Calculated properties

Crystal  Space group  Theory  V/N [Å³/atom]
Na$_{2}$YBiTeSe$_{3}$  Pm  DFT-HSE06  27.9